Calculated properties

formula & symmetry & case & theory & remark & result \\
\hline
monoclinic HfO2 & P21/c & S on O's site next to S on O's site, in its lowest form at each charge & DFT-HSE06 & not checked against measurements & V$_{rel}$ (q = -1, E$_F$ = VBM) 11.0 Å^3; V$_{rel}$ (q = -1, E$_F$ = CBM) 11.0 Å^3 \\
4H-SiC & - & Si-site Sc paired with C-site B, lowest-energy structure taken separately for each charge & DFT-HSE06 & the pair may not be bound; not checked against measurements & V$_{rel}$ (q = -2, E$_F$ = VBM) 14.6 Å^3; V$_{rel}$ (q = -2, E$_F$ = CBM) 13.9 Å^3; change in formation energy per unit tensile biaxial strain in the (001) plane for charge state -2 with the Fermi level at the valence band maximum -428 meV/%; dE_f/dε (uniaxial stress ∥ [100], tensile ε > 0, q = -2, E$_F$ = E$_{VBM}$) -169 meV/% \\